Computed values

orthorhombic BN (boron nitride) (Cmc21, orthorhombic), neutral vacant B site, (10-10) biaxial strain ε = -3%, 32-atom cell, N-rich limit | PBEsol | ΔE_f 5.55 eV
hexagonal TaWTe4 (P-6m2, hexagonal), neutral Ta antisite on the W site, supercell size: 24 atoms, reference: pure elements | PBE (remark: doubtful: it includes the strain energy of another functional's geometry) | ΔE_f -0.86 eV
Mg2SiGeO6 (Cm), neutral O vacancy (next to 2 Ge, 1 Mg and 1 Si), 30-atom cell, from the pure elements | MACE-MPA-0 (machine-learned potential) | ΔE_f 4.45 eV
cubic Laves phase ScNi2, neutral Sc antisite on the Ni site, Ni-rich case, periodic cell with 24 atoms | PBEsol | ΔE_f 3.05 eV
SnGeSi4N8 (Pm), neutral N vacancy (site 2 of 8), 28-atom cell, from the pure elements | LAK (remark: doubtful: it includes the strain energy of another functional's geometry) | ΔE_f 3.13 eV
Li3Pb (Fm-3m), neutral Li vacancy (next to 4 Li and 4 Pb), 32-atom cell, Pb-rich | r2SCAN | ΔE_f 0.71 eV
tetragonal PdO (P42/mmc), neutral O interstitial, 32-atom cell, Pd-rich | MACE-MPA-0 (machine-learned potential) | ΔE_f 2.15 eV
trigonal Pb6S5Se (P-3m1, trigonal), neutral vacant S site (site 3 of 3), supercell size: 36 atoms, reference: pure elements | LDA | ΔE_f 2.22 eV